Calculated properties

NaKCsP (space group P-3m1)
functional: SevenNet-l3i5 (machine-learned potential)
E_form: -0.28 eV atom⁻¹

CoCu2Nb (space group P4/mmm)
functional: HSE06
E_form: 0.38 eV atom⁻¹

GaV3N (space group Cmcm)
functional: r2SCAN+rVV10
remark: doubtful: it includes the strain energy of another functional's geometry
E_form: -0.81 eV atom⁻¹

Ti2Sc2O7 (space group Fd-3m)
functional: PBEsol
E_form: -3.29 eV atom⁻¹

Sc3GeN (space group Pm-3m)
functional: PET-OMat-S (machine-learned potential)
E_form: -1.18 eV atom⁻¹

AlCaBr6 (space group Fm-3m)
functional: r2SCAN+D4
remark: doubtful: it includes the strain energy of another functional's geometry
E_form: -1.44 eV atom⁻¹

AuCa2P (space group R3m)
functional: N12
E_form: -0.71 eV atom⁻¹

TeAsCl (space group C2/m)
functional: PET-OMat-S+D3(BJ) (machine-learned potential)
E_form: -0.42 eV atom⁻¹

Pt2MnMgN (space group P4/mmm)
functional: PBEsol
remark: not the ground state
E_form: -0.15 eV atom⁻¹

Ni2RuGe4 (space group R-3m)
functional: PBEsol
E_form: -0.22 eV atom⁻¹

MgZn3Hg2Te6 (space group C2)
functional: HSE06
E_form: -0.56 eV atom⁻¹

PbNaSb (space group P6_3mc)
functional: RPA@r2SCAN
E_form: -0.27 eV atom⁻¹

ordered Ba0.25Ca0.75Se (space group I4/mmm)
functional: PBEsol
E_form: -1.96 eV atom⁻¹

Rh3Zn2 (space group R-3m)
functional: PBEsol
E_form: -0.08 eV atom⁻¹

wurtzite mercury selenide
functional: r2SCAN+D3(BJ)-ATM
E_form: -0.24 eV atom⁻¹
experiment: HgSe (sphalerite, F-43m): formation enthalpy -58.6 kJ/mol

TaTlF6 (space group R-3m)
functional: r2SCAN+rVV10
remark: doubtful: it includes the strain energy of another functional's geometry
E_form: -3.14 eV atom⁻¹

Cd2PbS3 (space group P3m1)
functional: HSE06
E_form: -0.59 eV atom⁻¹

Ir2CaBa3O8 (space group P-3m1)
functional: LDA
remark: doubtful: it includes the strain energy of another functional's geometry
E_form: -2.12 eV atom⁻¹

Cr2B3 (space group Cmcm)
functional: PBEsol
E_form: -0.48 eV atom⁻¹

CoTa (space group Pnma)
functional: LDA
remark: doubtful: it includes the strain energy of another functional's geometry
E_form: -0.28 eV atom⁻¹

CuAlS2 (space group P42/m)
functional: PET-MAD-S 1.6 (machine-learned potential)
E_form: -0.84 eV atom⁻¹

TaMo2Si2C5 (space group P3m1)
functional: r2SCAN
E_form: 0.17 eV atom⁻¹

Ga2Hf3 (space group P4/mbm)
functional: PBEsol
E_form: -0.49 eV atom⁻¹

Ag7Cu3 (space group C2/m)
functional: HSE06
E_form: 0.04 eV atom⁻¹